First-principles data

With r2SCAN+rVV10, we obtain for the P_S + S_P antisite pair in NiPS$_{3}$ (R-3, no. 148) (charge: 0) an antisite pair formation energy (nearby sites) of 3.25 eV. With r2SCAN meta-GGA, we obtain for a (11-23) slab of CaZn$_{3}$(CO$_{3}$)$_{4}$ (R32, no. 155) (O termination above 2 O, O and Ca, from the bulk band edges) an ionization potential of 6.73 eV. Calculations on N on the O site next to Al on the La site (NO–AlLa) in hexagonal La$_{2}$O$_{3}$ (P-3m1, no. 164) with r2SCAN meta-GGA (remark: N_O(+4) may not be converged) yield a pairing energy (Al$_{La}^{0}$ + N$_{O}^{4+}$ → (Al$_{La}$-N$_{O}$)$^{4+}$, > 0 is attractive) of 1.39 eV. Calculations on interstitial H in alpha-BeI2 (Ibam) with r2SCAN+rVV10 with HSE06 band edges yield a (+/−) transition level above the valence band of 1.62 eV and a (+/−) transition level below the conduction band of 3.16 eV. Calculations on a H interstitial defect (H$_{i}$) in AgMg$_{2}$GaS$_{4}$ (silver magnesium gallium sulfide) (I-42m, no. 121) with HSE06 hybrid DFT yield a (+/−) transition level above the valence band of 2.22 eV and a (+/−) transition level below the conduction band of 1.05 eV. With r2SCAN with HSE06 band edges, we obtain for a substitutional Si dopant (SiGe) in type-II clathrate Ge (Fd-3m, no. 227) (at (0.12, 0.12, 0.12) on Wyckoff site 8a, growth optimized to form this defect) a charge-state 0 formation energy (E$_{F}$ at the VB maximum) of 0.03 eV. Calculations on Li on the Ca site (LiCa) in ekanite (Ca$_{2}$ThSi$_{8}$O$_{20}$) with HSE06 hybrid DFT (remark: further charges may be stable) yield a (0/−) acceptor level above the valence band of 1.11 eV and a (0/−) acceptor level below the conduction band of 5.68 eV. Calculations on Sb on the Se site (SbSe) in HfSe$_{3}$ (hafnium selenide) (P2$_{1}$/m, no. 11) (2e Wyckoff site, (x, y, z) = (0.61, 0.25, 0.83)) with r2SCAN+rVV10 with HSE06 band edges yield a FWHM at 300 K of the luminescence from hole capture by a centre of charge -1 of 0.24 eV. Calculations on a (110) slab of beta-MgPd$_{3}$ (Pm-3m, no. 221) (MgPd termination above 2 Pd) with r2SCAN meta-GGA yield a workfunction of 4.08 eV. Calculations on As on the N site next to Al on the Ga site (AsN–AlGa) in GaN (gallium nitride) with HSE06 hybrid DFT yield a (2+/+) double donor level above the valence band of 0.04 eV, a (2+/+) double donor level below the conduction band of 3.16 eV, a (+/0) donor level above the valence band of 0.45 eV and a (+/0) donor level below the conduction band of 2.75 eV. Calculations on a (101) slab of In$_{2}$IrO$_{6}$ (indium iridium oxide) (P4$_{2}$/mnm, no. 136) (InO termination above O, from the bulk band edges) with HSE06 hybrid DFT yield an electron affinity (EA) of 5.65 eV. Calculations on an electron trapped by its own lattice distortion in Ca-Pb compound Ca$_{2}$Pb (Pnma, no. 62) with r2SCAN meta-GGA (remark: no self-trapped carrier was found) yield a trapping energy of 0.00 eV. With HSE06 hybrid DFT, we obtain for a (110) slab of MgCdSi$_{2}$P$_{4}$ (I-4, no. 82) (P termination above MgSi, from the bulk band edges) an ionization potential of 5.83 eV. Experiment gives ZnS (phase not stated) an electron affinity of 3.82 eV (300 K). With HSE06 hybrid DFT, we obtain for the (10-14) surface of 15R-ZnS (R3m) (ending in Zn over S, from the bulk band edges) an electron affinity (EA) of 3.20 eV. Measurements on BaTe (cubic, Fm-3m) find an electron affinity of 1.43 eV (298 K). Calculations on a (321) slab of CsCl-type BaTe (BaTe termination above BaTe, from the bulk band edges) with r2SCAN+rVV10 yield an electron affinity (EA) of 2.86 eV. With r2SCAN with HSE06 band edges, we obtain for Mg on Ga's site in delafossite CuGaO2 (R-3m) (in the growth that favours it most) (remark: further charges may be stable) a charge-state -1 formation energy (E$_{F}$ at the VB maximum) of 1.13 eV. Calculations on vanadium on the Ca site in olivine-type Ca$_{2}$SiS$_{4}$ (4c site at fractional coordinates (0.23, 0.25, 0.48), growth optimized for forming this defect) with r2SCAN with HSE06 band edges yield a charge-state +3 formation energy (E$_{F}$ at the VB maximum) of -0.37 eV, a charge-state +2 formation energy (E$_{F}$ at the VB maximum) of -0.84 eV, a charge-state +1 formation energy (E$_{F}$ at the VB maximum) of -0.56 eV, a charge-state 0 formation energy (E$_{F}$ at the VB maximum) of 0.77 eV and a charge-state -1 formation energy (E$_{F}$ at the VB maximum) of 4.90 eV. Calculations on a (001) slab of Cu$_{2}$NiF$_{5}$ (copper nickel fluoride) (Cmcm, no. 63) (Cu termination above F) with r2SCAN meta-GGA yield a specific surface energy of 0.30 J/m2. Calculations on Si diffusing interstitially in TiO$_{2}$ (titanium oxide) (I4$_{1}$/amd, no. 141) (anatase, net charge +4) with r2SCAN meta-GGA yield an E$_{mig}$ for 3D diffusion of 1.72 eV. With r2SCAN+rVV10, we obtain for Ca2Co (C2/m) a center-to-center distance between adjacent layers in the bulk of 7.48 Å and a shortest interlayer contact distance d$_{min}$ of 3.95 Å. Calculations on a (01-12) slab of CaVO$_{3}$ (calcium vanadium oxide) (R-3c, no. 167) (CaO termination above O) with r2SCAN meta-GGA yield a workfunction of 2.16 eV. With r2SCAN meta-GGA, we obtain for a (10-10) slab of κ-Zr$_{9}$Mo$_{4}$B (2 Zr termination above 2 Zr) a workfunction of 3.29 eV. Calculations on Mg on Y's site in YSc3O6 (Ia-3) (in the growth that favours it most) with r2SCAN with HSE06 band edges yield a midgap formation energy of -0.18 eV. With r2SCAN meta-GGA, we obtain for a (101) slab of La$_{4}$Ni$_{3}$O$_{10}$ (lanthanum nickel oxide) (I4/mmm, no. 139) (O termination above NiO, O and La) a workfunction of 4.22 eV. With HSE06 hybrid DFT, we obtain for a substitutional Sb dopant next to a substitutional In dopant (SbSi–InSi) in Si (remark: shallow levels aren't counted) a charge state stable across the entire band gap of 0 e. Calculations on Ag and V on each other's sites in Ag3VO4 (C2/c) (charge: 0) with r2SCAN meta-GGA yield an antisite pair formation energy (nearby sites) of 3.08 eV. Calculations on Mg on the Ru site (MgRu) in LiMg$_{2}$RuH$_{7}$ (lithium magnesium ruthenium hydride) (P6$_{3}$/mmc, no. 194) with DD-RSH-CAM yield a (2+/0) transition level above the valence band of 3.63 eV and a (2+/0) transition level below the conduction band of 2.42 eV. Calculations on vacancy-assisted diffusion of substitutional Ti on Ga sites in Ga$_{2}$O$_{3}$ (gallium oxide) (β-phase, doubly negative) with RPA+ on r2SCAN's orbitals (remark: this method missed its lab check) yield an E$_{m}$ along [0 1 0] of 2.54 eV. With r2SCAN+rVV10, we obtain for a (112) slab of CuAu-ordered InAlAs$_{2}$ (As termination above InAl) a direction-averaged surface stress (tensile positive) of 0.6 N/m. With r2SCAN+rVV10 with HSE06 band edges, we obtain for Ca on the La site (CaLa) in alpha-La$_{2}$S$_{3}$ (4c site at fractional coordinates (0.14, 0.25, 0.2), growth optimized for forming this defect) (remark: further charges may be stable) a charge-state +1 formation energy (E$_{F}$ at the VB maximum) of 0.99 eV and a charge-state -1 formation energy (E$_{F}$ at the VB maximum) of 1.73 eV. Calculations on a (10-11) slab of NiAs-type AlAs (P6$_{3}$/mmc, no. 194) (half a layer of Al termination above As) with r2SCAN meta-GGA yield a direction-averaged surface stress (tensile positive) of -0.8 N/m. With r2SCAN meta-GGA, we obtain for a (100) slab of Ta$_{4}$Fe$_{4}$Si$_{7}$ (tantalum iron silicide) (I4/mmm, no. 139) (3 Si termination above Ta) a m$_{loc}$ of the uppermost Fe sites of 2.18 Bohr magnetons.